Calculated properties

compound & symmetry & case & method & remark & E_a for diffusion at constant c_v [eV] \\
\hline
hexagonal pentatitanium trisilicide & P6_3/mcm, #193 & Os diffusing by the vacancy mechanism, on Ti's site, paired with a vacancy of Ti & RPBE on r2SCAN geometries & the same calculation in r2SCAN missed its lab check & 2.85 \\